First-principles data

## Cs₂In₇Sb (100) (P-4m2, #115)
r2SCAN+rVV10 results
surface energy: 0.49 J/m²

## olivine-type Mg₂SnSe₄ (121)
r2SCAN results
surface energy: 0.40 J/m²

## MoN (P63/mmc), (10-13) surface
r2SCAN results
surface energy: 2.21 J/m²

## Al₂BP₃O₁₂ (11-22) (P6₃/m, #176)
r2SCAN results
surface energy: 1.16 J/m²

## 8H-BaMnO3 (P63/mmc), (10-10) surface
r2SCAN+U results
surface energy: 0.82 J/m²

## Ca₃RhC₄ (001) (C2/m, #12)
r2SCAN results
surface energy: 0.79 J/m²

## ScSbTe (Pnma), (101) surface
r2SCAN results
surface energy: 0.49 J/m²

## Ba₃Sr₃As₂N₂ (11-20) (P6₃/mmc, #194)
r2SCAN+rVV10 results
surface energy: 0.68 J/m²

## Ca₃Mg₂Ni₁₃ (01-12) (R-3m, #166)
r2SCAN+rVV10 results
surface energy: 1.75 J/m²

## NdCrB4 (Pbam), (121) surface
r2SCAN results
surface energy: 2.53 J/m²

## Ba₇Sn₃O₂ (100) (Cmmm, #65)
r2SCAN results
surface energy: 0.41 J/m²

## GdV₂O₄ (211) (I4₁/amd, #141)
r2SCAN results
surface energy: 1.43 J/m²

## LaMn₂Ni₃ (21-31) (P6/mmm, #191)
r2SCAN results
surface energy: 1.62 J/m²

## HgTi(AsO₄)₂ (11-2) (C2/m, #12)
r2SCAN results
surface energy: 0.57 J/m²

## CaSc2Te4 (P2/m), (10-1) surface
r2SCAN results
remark: may be polar
surface energy: 0.46 J/m²

## CaH₄P₂O₈ (1-10) (P-1, #2)
r2SCAN+rVV10 results
surface energy: 0.57 J/m²

## Ac₂Ga₂Te (10-11) (R-3m, #166)
r2SCAN+rVV10 results
surface energy: 1.11 J/m²

## Bi2OS2 (P4/nmm), (001) surface
r2SCAN+rVV10 results
surface energy: 0.30 J/m²

## Mg₂MnPd₆ (001) (P4₂/mnm, #136)
r2SCAN results
surface energy: 1.48 J/m²

## Sn2Sb2Se5 (Pnma), (100) surface
r2SCAN results
surface energy: 0.09 J/m²

## V3Mn4Al (Im-3m), (100) surface
r2SCAN+rVV10 results
surface energy: 2.35 J/m²

## MgAg5Al2 (Fmm2), (001) surface
r2SCAN results
surface energy: 0.89 J/m²

## Nb₂PtTe₆ (001) (C2/m, #12)
r2SCAN+rVV10 results
surface energy: 0.26 J/m²

## Cs₈NaAu₆ (3-1-21) (R-3, #148)
r2SCAN results
remark: perhaps lowered by a distortion
surface energy: 0.14 J/m²

## CaAl₂O₄ (0001) (P6₃, #173)
r2SCAN results
surface energy: 1.49 J/m²

## Ti4Ni4Si7 (I4/mmm), (101) surface, no spin
r2SCAN results
surface energy: 1.98 J/m²

## BaCu₂Te₂ (111) (Pnma, #62)
r2SCAN results
surface energy: 0.44 J/m²

## Hg₄Te₃S (100) (P-4m2, #115)
r2SCAN results
surface energy: 0.15 J/m²

## MoOs₃ (20-21) (P6₃/mmc, #194)
r2SCAN results
surface energy: 3.44 J/m²

## Ba₆ZrS₈ (311) (Fm-3m, #225)
r2SCAN results
surface energy: 0.60 J/m²

## zinc-blende InSb (210) (F-43m, #216)
r2SCAN+rVV10 results
surface energy: 0.66 J/m²

## NbAs (110) (I4₁md, #109)
r2SCAN+rVV10 results
surface energy: 2.26 J/m²